Simulation summary

1. AlVNb2O8 in Cm, No. 8, magnetic ordering: ferromagnetic: HSE06 largest local magnetic moment (spin contribution) 1.821 μ_B